DFT results

tetragonal ordered Sn0.5Ge0.5O2 (I4_1md)
functional: r²SCAN
K_0: 218 GPa